First-principles data

Compound; Space group; Case; Functional; Result
Y3Ru2Cu; P4/mmm; 99Ru Mössbauer spectrum; r2SCAN; "Ru isomer shift relative to Ru metal -0.12 mm/s; electric quadrupole interaction parameter eQV_zz for ruthenium 0.20 mm/s; ruthenium electric field gradient (Vzz) 2.61 ×10²¹ V/m²; ηQ(Ru) 0.00"
RuCaO₄F; C2/m; 99Ru Mössbauer spectrum; r2SCAN; "Ru isomer shift relative to Ru metal 0.76 mm/s; electric quadrupole interaction parameter eQV_zz for ruthenium -1.11 mm/s; ruthenium electric field gradient (Vzz) -14.3 ×10²¹ V/m²; ηQ(Ru) 0.12"
GaRuNi₂Sc₄; R3̄m; 99Ru Mössbauer spectrum; r2SCAN; "Ru isomer shift relative to Ru metal 0.09 mm/s; electric quadrupole interaction parameter eQV_zz for ruthenium 0.11 mm/s; ruthenium electric field gradient (Vzz) 1.38 ×10²¹ V/m²; ηQ(Ru) 0.00"
RuMgSc; Cmcm; 99Ru Mössbauer spectrum; r2SCAN; "Ru isomer shift relative to Ru metal -0.22 mm/s; electric quadrupole interaction parameter eQV_zz for ruthenium 0.44 mm/s; ruthenium electric field gradient (Vzz) 5.64 ×10²¹ V/m²; ηQ(Ru) 0.46"
RhRuMgGe; F4̄3m; 99Ru Mössbauer spectrum; r2SCAN; "Ru isomer shift relative to Ru metal -0.65 mm/s; electric quadrupole interaction parameter eQV_zz for ruthenium 0.00 mm/s"
YRuGe; I4/mmm; 99Ru Mössbauer spectrum; r2SCAN; "Ru isomer shift relative to Ru metal -0.30 mm/s; electric quadrupole interaction parameter eQV_zz for ruthenium 0.35 mm/s; ruthenium electric field gradient (Vzz) 4.48 ×10²¹ V/m²; ηQ(Ru) 0.02"
Ga₃RuLa₆; P2₁/c; 99Ru Mössbauer spectrum; r2SCAN; "Ru isomer shift relative to Ru metal 0.25 mm/s; electric quadrupole interaction parameter eQV_zz for ruthenium -0.86 mm/s; ruthenium electric field gradient (Vzz) -11.0 ×10²¹ V/m²; ηQ(Ru) 0.10"
Y3Mg2RuIr2Zn; Amm2; 99Ru Mössbauer spectrum; r2SCAN; "Ru isomer shift relative to Ru metal -0.14 mm/s; electric quadrupole interaction parameter eQV_zz for ruthenium 0.28 mm/s; ruthenium electric field gradient (Vzz) 3.66 ×10²¹ V/m²; ηQ(Ru) 0.61"
PtPd₂Ru; P4mm; 99Ru Mössbauer spectrum; r2SCAN; "Ru isomer shift relative to Ru metal -0.20 mm/s; electric quadrupole interaction parameter eQV_zz for ruthenium -0.10 mm/s; ruthenium electric field gradient (Vzz) -1.29 ×10²¹ V/m²; ηQ(Ru) 0.00"
RuCo₄Zr₅; P4/mmm; 99Ru Mössbauer spectrum; r2SCAN; "Ru isomer shift relative to Ru metal 0.01 mm/s; electric quadrupole interaction parameter eQV_zz for ruthenium 0.04 mm/s; ruthenium electric field gradient (Vzz) 0.54 ×10²¹ V/m²; ηQ(Ru) 0.00"
Ru₂CaGeN; Cmcm; 99Ru Mössbauer spectrum; r2SCAN; "Ru isomer shift relative to Ru metal -0.29 mm/s; electric quadrupole interaction parameter eQV_zz for ruthenium 0.67 mm/s; ruthenium electric field gradient (Vzz) 8.67 ×10²¹ V/m²; ηQ(Ru) 0.91"
K₂RuN₃O₅Cl₃; P2₁/m; 99Ru Mössbauer spectrum; r2SCAN; "Ru isomer shift relative to Ru metal -0.24 mm/s; electric quadrupole interaction parameter eQV_zz for ruthenium 0.24 mm/s; ruthenium electric field gradient (Vzz) 3.06 ×10²¹ V/m²; ηQ(Ru) 0.17"